Formula  Space group  Theory  Result
Ca8Pd2Au3  Cmmm  DFT (r2SCAN)  field gradient Vzz (Pd) -2.19 ×10²¹ V/m²; field gradient's asymmetry (Pd) 0.04; quadrupole coupling size (Pd) 35.0 MHz; highest NQR line (Pd) 10.5 MHz
SrCu9Si4  I4/mcm  DFT (r2SCAN)  field gradient Vzz (Sr) -0.91 ×10²¹ V/m²; field gradient's asymmetry (Sr) 0.00; quadrupole coupling size (Sr) 6.71 MHz; highest NQR line (Sr) 1.12 MHz; field gradient Vzz (Si) -1.76 ×10²¹ V/m²; field gradient's asymmetry (Si) 0.77